Simulation summary

orthorhombic scandium digermanide (ScGe2) (Cmcm) by DFT-LDA -> net magnetic moment μ 0.0 μB/atom
monoclinic BiNb11Te16 (Pm) by r²SCAN -> cell volume per atom 28 Å³/atom